formula & symmetry & case & theory & distance from Ga to its nearest atom (in the bulk, charge -1) [Å] & Löwdin charge of Ga (in the bulk, charge -1) [e] & Hirshfeld moment of Ga (in the bulk, charge -1) [μB] \\
\hline
GaAs & F$\bar{4}$3m & Ga-core 90° Shockley partial with Ga on the As site,, Burgers vector 1/6⟨112⟩, line along ⟨110⟩, glide plane (111), core structure: glide set, with the double-period reconstruction, one defect per 16.0 Å of line & r2SCAN & 2.38 & -0.25 & 0.20 \\